DFT results

crystal; space group; theory; result
CeCoC2; Cc; r²SCAN; resistivity times mean free path along worst axis 64.6 ×10⁻¹⁶ Ω m²
Ba4BiOTe; Cmcm; r²SCAN+rVV10; resistivity times mean free path along worst axis 76.9 ×10⁻¹⁶ Ω m²
Ni2IrZn4; I4/mmm; r²SCAN; resistivity times mean free path along worst axis 19.0 ×10⁻¹⁶ Ω m²
Pt5Ag3; C2/m; r²SCAN; resistivity times mean free path along worst axis 16.7 ×10⁻¹⁶ Ω m²
Mn3Co; P4/mmm; r²SCAN; "resistivity times mean free path along worst axis 16.4 ×10⁻¹⁶ Ω m²; spin polarisation of current 24 %"
YNi2GeP; I4mm; r²SCAN; resistivity times mean free path along worst axis 14.9 ×10⁻¹⁶ Ω m²
Ba2SrOsO6; I4/m; r²SCAN; resistivity times mean free path along worst axis 331 ×10⁻¹⁶ Ω m²
MgAg5Zn6; Immm; r²SCAN; resistivity times mean free path along worst axis 10.9 ×10⁻¹⁶ Ω m²
Ba3LaTe4; Cmmm; r²SCAN+rVV10; resistivity times mean free path along worst axis 45.1 ×10⁻¹⁶ Ω m²
Sc2Bi; I4/mmm; r²SCAN; "resistivity times mean free path along worst axis 28.8 ×10⁻¹⁶ Ω m²; spin polarisation of current 24 %"
PdAgSn; P4/nmm; r²SCAN; resistivity times mean free path along worst axis 12.7 ×10⁻¹⁶ Ω m²
Mn2PdZn9; C2/m; r²SCAN; resistivity times mean free path along worst axis 21.7 ×10⁻¹⁶ Ω m²